MgZnGe2O6 (space group Cm) | mBJ | electron band mass 0.42 m_e
orthorhombic GeS (space group Pnma) | rev-vdW-DF2 | electron band mass 0.26 m_e
Na2LiN3C3O3 (space group Cm) | SCAN | electron band mass 0.64 m_e
NaBi4O6I (space group P6/mmm) | RPBE | electron band mass 0.31 m_e
ZnCd5S2Se4 (space group R3) | GGA-PBEsol | electron band mass 0.08 m_e
HfSiSn2O8 (space group Immm) | GGA-PBE | electron band mass 0.29 m_e
LaScO3 (space group C2/m) | DFT-LDA | electron band mass 1.34 m_e
GeSb2Se4 (space group R3m) | rev-vdW-DF2 (remark: doubtful: the gap is so narrow that the bands may be inverted) | electron band mass 0.16 m_e
GeSiN2O (space group Cc) | DFT-LDA | electron band mass 0.43 m_e
BiSbTe3 (space group P2/m), 2D form, 2 layers thick | r2SCAN+D4 | electron band mass 0.10 m_e
beta-GaSe (space group P63/mmc) | PBE+D3(BJ) | electron band mass 0.11 m_e; vs expt.: electron mass = 0.5 m_e (hexagonal, in the basal plane)
InGaSeTe (space group P3m1), 2D form, thickness 1 layer | PBE+D3(BJ) | electron band mass 0.15 m_e
BiSbSeTe2 (space group P2/m), 2D form, 2 layers thick | r²SCAN | electron band mass 0.10 m_e
Si2GeO6 (space group C222) | r²SCAN | electron band mass 0.54 m_e
Y3Ga2InN6 (space group Cm) | GGA-PBEsol (remark: doubtful) | electron band mass 0.20 m_e
Ag2Bi2SeS3 (space group R-3m) | GGA-PBEsol (remark: doubtful: the gap is so narrow that the bands may be inverted) | electron band mass 0.23 m_e